Compound  Symmetry  System  Functional  Remark  Result
FePd2Cu  I4/mmm  (100) surface, 3.9 Å film  HSE06  doubtful: the cells may be in different spin or electronic states, so their differences needn't come from the stated change  average DOS within approximately ±0.2 eV of the Fermi level 0.290 states/eV per atom; spin polarisation of the electronic states near the Fermi level -13.15 %; maximum atom-resolved spin moment 3.542 Bohr magnetons
CoNb₂Si₂  #12  -  HSE06  -  computed band gap 0.00 eV
Cd3STe2  Imm2  (100) surface, 11.1 Å film  HSE06  -  average nearest-neighbor distance 2.613 angstrom; extent of the slab's atomic coordinates along the surface normal 9.539 angstrom; smallest interatomic separation 2.468 angstrom
TiTe₂  #186  Hᵢ⁰, 24-atom cell  optPBE-vdW  -  average DOS within approximately ±0.4 eV of the Fermi level 0.548 states/eV per atom
VCu₃S₂Te₂  #35  Va_Cu⁰ (site 1 of 2), 32-atom cell, from the pure elements  SevenNet-0 (machine-learned potential)  -  defect formation energy 0.63 eV
1T-NbS₂  -  Ge_Nb, 1 in 9  PET-OMat-S (machine-learned potential)  doubtful: it includes the strain energy of another functional's geometry  substitution energy E_sub 2.53 eV
In₄SnMnS₈  #160  v_S⁰ (next to 3 In and 1 Sn), 28-atom cell  PBEsol+DMFT  not the ground state  highest long-lived on-site d-electron moment in the paramagnetic (PM) phase 4.089 Bohr magnetons; instantaneous d-shell moment (maximum over sites) 4.179 Bohr magnetons
SnGe5  P21/m  (010) surface, 8.2 Å film, hydrogen-capped  vdW-DF-cx  doubtful: it includes the strain energy of another functional's geometry  surface formation energy with respect to the bulk and H₂ molecules 0.553 J/m^2
SnPbTe₂  #38  two-dimensional crystal, 3 layers  rSCAN  doubtful  VBM depth below vacuum 3.58 eV
AlFe₃Y₂  #194  v_Al⁰, 36-atom cell, from the pure elements  PBEsol  -  defect formation energy 2.97 eV
TiHfSr₄O₈  #65  -  WC  doubtful: it includes the strain energy of another functional's geometry  ΔE_f -3.44 eV/atom
CdHg6Te7  Cm  neutral Te vacancy (site 7 of 7), 42-atom cell, from the pure elements  r2SCAN  -  defect formation energy 1.43 eV